DFT results

Iron incorporated on the aluminum sublattice in sapphire (Al2O3) (charge 0, spin 5/2, about C3 symmetry, nucleus: Al with 6 O at 1.86 to 1.97 Å, 2.71 Å from the atom with the most spin) was studied in HSE (remark: the isotropic part lacks core polarization), where its isotropic ²⁷Al hyperfine coupling a equals -0.15 MHz and its axial ²⁷Al hyperfine coupling b (A∥ = a + 2b) equals 0.90 MHz.
Within RPBE//r2SCAN+rVV10, an inhibitor layer of trimethoxy(propyl)silane (bound by Si(nPr)(OMe)3 → SiC6H15O3* + ½ H2) on bare Ru(0001) (1.57 nm² cell) (remark: r2SCAN+rVV10 missed its lab check on layers' densities and losses) is found to have a saturation coverage (until sites run out or further molecules gain over 1.1 eV less than the first) of 1.9 molecules per nm².
Within ωB97M-V/SMD//B3LYP-D4 with 12 explicit outer waters plus a DLPNO-CCSD(T) correction found without them, the solution-phase equilibrium NH2OH + [Zr(OH)2(H2O)6]²⁺ ⇌ [Zr(NH2O)(OH)(H2O)5]²⁺ + 2 H2O (solvent: water) (ligand, in any protonation state: hydroxylamine) (remark: not checked against measurements, and ωB97M-V/SMD's mean absolute error on binding constants is 1.8 log units) is found to have a log10 of the equilibrium constant at 25 °C of 7.1.
Within HSE, an interstitial hydrogen atom in 4H-SiC (4H polytype, charge 0, spin 1/2, about C3v symmetry, nucleus: C with 4 Si at 1.88 to 1.91 Å and 1 H at 2.09 Å, 2.09 Å from the atom with the most spin, mean of 3 alike) (remark: this charge is never the stable one) is found to have a principal ¹³C hyperfine value (smallest in size) of 16.9 MHz, a principal ¹³C hyperfine value (middle in size) of 16.9 MHz, a principal ¹³C hyperfine value (largest in size) of 29.7 MHz and a core-polarization part of the isotropic ¹³C hyperfine coupling of -3.46 MHz.
Within GGA-PBEsol, Si substituting for Mo at the Σ5 (310)[001] symmetric tilt grain boundary in bcc Mo (one Si atom per 0.31 nm² of boundary, pulled along its normal at 0 K with the lateral lattice held, 52-site bicrystal 5.2 Å across at its narrowest with boundaries 13 Å apart, strain counted from the clean bicrystal's length, tension positive) is found to have a normal stress (at 0% strain) of 3.4 GPa, a normal stress (at 3% strain) of 13.4 GPa, a normal stress (at 6% strain) of 21.6 GPa, a normal stress (at 9% strain) of 27.8 GPa and a normal stress (at 12% strain) of 30.0 GPa.
Within r²SCAN, an O atom (bonded to 3 In and 1 Zn; 3.09 Å from the defect) at interstitial H (charge -1; as a hydroxyl; nearest metals In at 2.6 Å, Ga at 2.7 Å, In at 2.7 Å, In at 2.7 Å and In at 2.8 Å) in amorphous In-Ga-Zn oxide (In:Ga:Zn = 10:1:1) (remark: such values missed their lab check; a learned potential made the glass; it may ionize in a larger cell; metals trap two of the electrons, and in HSE06 such forms are almost never as stable as charge +1) is found to have a quadrupole coupling C_Q of ¹⁷O of 4.64 MHz and a field-gradient asymmetry η of 0.44.
The removal of one surface atom as Ir(g) on H-covered Ir(100) at a coverage of 6.8 H atoms/nm², starting from the clean surface (1.18 nm² cell) was studied in r2SCAN+rVV10 (remark: not checked against measurements; an upper bound), where its removal energy (at the easiest site found, with any ligands taken from the surface) equals 8.33 eV.
Within RPBE//rev-vdW-DF2, the reaction Pt(acac)* → Pt* + acac* on Si-terminated PtSi(011) (axes b < a < c) (acac: acetylacetonate) is found to have an activation barrier from the adsorbed reactant of 0.52 eV.
Chevrel phase CdMo6Se8 (r2SCAN structure) was studied in r2SCAN + spin-orbit coupling, where its mean Fermi velocity equals 1.51 ×10⁵ m/s.
Within ωB97M-V//ωB97X-D3(BJ), the gas-phase ion-pair formation e⁻ + RhCp(py) → Rh(py)⁺ (rearranged) + Cp⁻ + e⁻ (py: pyridine) (remark: not checked against measurements) is found to have a thermochemical threshold energy at 0 K of 7.91 eV.
Within ωB97M-V//ωB97X-D3(BJ), dissociative electron ionisation of an isolated AlH(OH2) molecule into Al(OH2)⁺, atomic hydrogen and 2 outgoing electrons (remark: not checked against measurements; a structure keeps a stray imaginary mode) is found to have a thermochemical threshold energy at 0 K of 7.99 eV.
Within r²SCAN, N on Si's site at the 90° Shockley partial in Si in Fd-3m (Burgers vector 1/6⟨112⟩, line along ⟨110⟩, glide plane (111), core structure: glide set, with the double-period reconstruction, one defect per 15.4 Å of line) (remark: this method missed its lab check) is found to have a binding energy to the dislocation (positive if they attract, Fermi level 0.07 eV above the valence band) of 1.21 eV and a binding energy to the dislocation (positive if they attract, Fermi level 0.59 eV above the valence band) of 1.35 eV.
Within r2SCAN with semicore states, an O atom (bonded to 2 Ga and 1 Zn at 1.82 to 1.91 Å) in amorphous InGaZnO4 (a-InGaZnO4) (defect-free, quenched sample 8) (remark: such values missed their lab check; a learned potential made the glass) is found to have a quadrupole coupling C_Q of ¹⁷O of 5.14 MHz.
Within DD-RSH-CAM + a hydrogenic model with r2SCAN's band mass, phosphorus incorporated on the silicon sublattice in β-MoSi2 in P6222 (remark: an unsure finite-size correction; this method missed its lab check) is found to have a transition level above valence band (+1/0) of 0.36 eV and a transition level below conduction band (+1/0) of 0.00 eV.
Within rev-vdW-DF2 on r2SCAN+rVV10 geometries, isolated Nb atom on a suspended pristine 1T-TiS2 monolayer (remark: not checked against measurements; a lower state that displaces an atom of the sheet isn't counted) is found to have a barrier to pass through the sheet from its deepest site of 1.62 eV.
The reaction [C2F3O2]* + HfCl4 → Cl* + [C2F3O2]HfCl3 at a full inhibitor layer of CF3COOH (bound by CF3COOH + NH2* → C2O2F3* + NH3; 3.4 per nm²) on a-Si3N4 with an areal density of 4.3 per nm² for NH2 and 4.3 per nm² for NH (1.16 nm² cell) was studied in r2SCAN+rVV10 (remark: one patch of a glass that a learned potential made; the slab has a lower form), where its Bader charge of the reacting Si atom at the transition state equals 3.08 e, its Bader charge of the reacting O atom at the transition state equals -1.31 e, its Bader charge of the reacting Hf atom at the transition state equals 2.47 e and its Bader charge of the reacting Cl atom at the transition state equals -0.70 e.
Interstitial O in TiSi2 in Cmcm was studied in PBEsol + defect scattering theory (remark: not checked against measurements), where its residual resistivity in the dilute limit (averaged over directions) equals 38.3 μΩ cm per at.%.
the gas-phase dissociative ionization e⁻ + RuCp(SiH3)(CO)2 → RuCp(CO)2 + SiH3⁺ + 2 e⁻ was studied in PBE0-D3(BJ)//ωB97X-D3(BJ) (remark: not checked against measurements), where its thermochemical threshold energy at 0 K equals 11.28 eV.
The titanium vacancy in TiSi in Pnma was studied in RPBE (remark: the same calculation in r2SCAN missed its lab check on diffusion in compounds), where its migration barrier (along a) equals 3.29 eV, its activation energy of diffusion, formation plus migration (along a, stoichiometric crystal at 300 °C) equals 5.38 eV, its migration barrier (along b) equals 2.84 eV, its activation energy of diffusion, formation plus migration (along b, stoichiometric crystal at 300 °C) equals 4.94 eV, its migration barrier (along c) equals 3.29 eV and its activation energy of diffusion, formation plus migration (along c, stoichiometric crystal at 300 °C) equals 5.38 eV.
The initial uptake of tetrakis(ethylmethylamido)hafnium after the inhibitor 3-hexyne (100 Pa; a full layer wherever it stays) on pair of bare Cu(111) and, as its reference, amorphous SiO2 with 4.1 OH/nm² (precursor at 10 Pa) was studied in transition-state theory on rev-vdW-DF2//r2SCAN+rVV10 (no better than guessing on published processes) (remark: this method missed its lab check on sticking probabilities; first steps on ideal surfaces, not a film's selectivity; one patch of a glass that a learned potential made; the slab has a lower form; this approach missed its lab check on selectivity; uptake on Cu(111) is rough; uptake on SiO2 may be too high), where its log10 of the uptake rate on Cu(111) over that on SiO2 (150 °C) equals 0.0, its log10 of the uptake rate on Cu(111) over that on SiO2 (250 °C) equals -16.6 and its log10 of the uptake rate on Cu(111) over that on SiO2 (350 °C) equals -1.5.
Within r2SCAN-D4//PBE0-D3(BJ), the gas-phase reaction ZnH2 → ZnH + H is found to have a bond dissociation enthalpy at 298 K of 322.6 kJ/mol.
Within HSE, wurtzite AlN co-doped with Li (2.08% of cation sites) and Si (4.17% of cation sites) (stress-free, one quasi-random Al45Si2LiN48 cell, single domain) (remark: not checked against measurements) is found to have a piezoelectric constant e33 of 1.54 C/m², a piezoelectric constant e31 of -0.60 C/m², a piezoelectric constant e15 of -0.32 C/m² and a piezoelectric constant e31,f of a clamped film of -1.05 C/m².
the decomposition of adsorbed Mo(NH)(OH) to adsorbed Mo(NH) and OH over the Mo/N-terminated (001) surface of β-Mo2N was studied in RPBE//rev-vdW-DF2 (remark: this method puts whole depositions too far uphill; the program warned about an electronic state), where its reaction energy (each species adsorbed separately) equals 1.40 eV.
the product complex of the gas-phase ligand exchange TaF5 + Al(N(CH3)2)3 → Ta(N(CH3)2)F4 + Al(N(CH3)2)2F (singlet) was studied in ωB97X-D3(BJ), where its entropy at 298 K and 1 bar relative to the separated reactants equals -201.8 J/(mol K), its Ta-N distance (additional bond between the two reactants) equals 2.19 Å, its Ta-N Mayer bond order (additional bond between the two reactants) equals 0.67 and its total Hirshfeld charge on the first reactant's atoms equals -0.26 e.
An O atom (bonded to 3 In and 1 Zn; 3.90 Å from the defect) at interstitial H (charge -1; as a hydroxyl; nearest metals In at 2.4 Å, In at 2.6 Å, Zn at 2.6 Å, In at 2.6 Å and In at 3.3 Å) in amorphous In-Ga-Zn oxide (In:Ga:Zn = 2:1:1) was studied in HSE06 on r2SCAN geometries (remark: such values missed their lab check; a learned potential made the glass; it may ionize in a larger cell; metals trap two of the electrons, and in HSE06 such forms are almost never as stable as charge +1), where its quadrupole coupling C_Q of ¹⁷O equals -1.99 MHz.
Carbon incorporated on the oxygen sublattice in α-Ga2O3 in R-3c was studied in G₀W₀@r2SCAN + r2SCAN relaxation energies (remark: the host's gap may be too narrow; not converged with the cell's size; not checked against measurements), where its transition level above valence band (-1/-2) equals 4.12 eV.
Within LAK ΔSCF on r2SCAN geometries, a Zn atom (with a share of the trapped electrons; neighbours O at 2.08, 2.10, 2.14 and 2.20 Å; nearest metal Zn at 2.52 Å; 4.44 Å from the defect) at interstitial H (charge -1; as a hydroxyl; nearest metals Ga at 2.4 Å, Zn at 2.5 Å, Zn at 2.5 Å, Zn at 2.6 Å and Zn at 3.0 Å) in amorphous Ga-Zn-O with Ga:Zn = 1:2 (remark: not checked against measurements; a learned potential made the glass; it may ionize in a larger cell; metals trap two of the electrons, and in HSE06 such forms are almost never as stable as charge +1; without the cell's charged background, about 0.2 eV higher per unit of positive charge) is found to have a core-level Zn 2p binding-energy shift (relative to its element's mean in the defect-free film) of -0.47 eV.
Within GGA-PBEsol, the W impurity on the (111) surface of Cu in Fm-3m (unreconstructed, with the B step (close-packed, with a triangular microfacet), on the vicinal (332) surface with terraces 11.7 Å wide, one W per 7.6 Å of step, with W attached to the step as an adatom) is found to have a height above the unrelaxed step edge of -0.22 Å, an offset from the unrelaxed step edge towards the lower terrace of 2.06 Å and a shortest W-Cu distance of 2.40 Å.
an isolated pair of neutral As and Rh atoms (lowest electronic state found, head-on collision, by centre-of-mass energy) was studied in scalar-relativistic r2SCAN (remark: not checked against measurements), where its distance of closest approach (at 1000 eV) equals 0.629 Å and its distance of closest approach (at 3000 eV) equals 0.4555 Å.
Within PBEsol on r2SCAN geometries, Si migration by the vacancy mechanism in Nb2N in P-31m (on Nb's site, paired with a vacancy of Nb) (remark: not checked against measurements; activation energies built on it missed their lab check) is found to have a migration barrier (in all three dimensions) of 3.13 eV and a top of the highest hop in which the guest moves (above the lowest guest-vacancy pair) of 2.99 eV.
Within rev-vdW-DF2, the reaction Al(acac)Cl* → Al(acac)* + Cl* on Al/Ir-terminated IrAl(110) (acac: acetylacetonate) (remark: this method puts whole depositions too far uphill) is found to have a reaction energy (each species adsorbed separately) of 0.53 eV.
the gas-phase ion-pair formation e⁻ + SbMe → Sb⁺ + CH3⁻ + e⁻ was studied in ωB97M-V//ωB97X-D3(BJ) (remark: not checked against measurements; an atom's spin-orbit lowering may be too small), where its thermochemical threshold energy at 0 K equals 10.65 eV.